DFT results

| crystal | symmetry | case | functional | computed bandgap [eV] |
|---|---|---|---|---|
| Mg2CdZnSe4 | P-4m2 | - | PBEsol | 1.55 |
| AlAu2Ce | Fm-3m | lattice parameters set to CeAu2In values | r2SCAN | 0.00 |
| NaGaO2 | I-42d | -2% biaxial strain in the (100) plane | LDA | 2.86 |
| YCsS2 | R-3m | - | DD-PBE0 | 3.59 |
| SiGe8C | R3m | - | HSE06 | 0.00 |
| TaNbMo2P4 | Pmm2 | - | PBEsol | 0.00 |
| SbRh3 | Pm-3m | lattice parameters set to VRh3 values | PBEsol | 0.00 |
| In2RbKAs2O | Cm | under +0.75% shear between [010] and [100] | r2SCAN | 1.24 |
| YKSe2 | P-3m1 | - | PBEsol | 1.85 |
| AuAgNb10 | C2/m | - | PBEsol | 0.00 |
| Ca3BaH4N4 | I4mm | - | HSE06 | 2.88 |
| BaLaF5 | C2/c | - | mTASK | 8.82 |
| Cd2MgS2Te | P3m1 | +4.5% (0001) biaxial strain | HSE06 | 1.24 |
| GeH | R-3m | on the lattice of SiH | PBE0 | 3.06 |
| GaIn2BP4 | Pm | - | evGW0@r²SCAN | 1.24 |
| PbSn2Si5 | P-42m | uniaxial [001] strain of -0.75% | HSE06 | 0.45 |
| VTaCSe2 | P3m1 | - | HISS | 0.00 |
| CaClI | P3m1 | - | r²SCANh | 5.00 |
| Ga2AlAs3 | P3m1 | - | HSE06 | 1.67 |
| MgSrO2 | P4/nmm | - | HSE06 | 4.79 |
| ZnBeTe2 | Pmc21 | - | LDA | 1.60 |
| ordered InP0.8Sb0.2 | R3m | - | sX-LDA | 0.00 |
| TiWHf2Si4 | Pmm2 | lattice parameters set to Nb2WTiSi4 values | rVV10 | 0.00 |
| Ba4PBr5 | Immm | - | HSE06 | 2.31 |
| Al2Ga3As4Sb | R3m | - | PBEsol+D3(BJ) | 0.00 |
| Au2NbHf5 | P-4m2 | - | r2SCAN | 0.00 |
| AlInCu2SSe3 | P1 | - | WC | 0.32 |
| LaO2 | P-1 | - | HSE06 | 0.00 |
| InAl4AsSb4 | R3m | +1.5% uniaxial strain along [11-20], other dimensions held | HSE03 | 0.32 |
| PdOsP | F-43m | - | HSE06 | 0.00 |
| Cu4Cs4Te3Se | Cm | uniaxial [100] strain of -4.5% | HSE06 | 2.47 |
| ordered Sn0.25Si0.75 | Pmmn | - | HSE06 | 0.81 |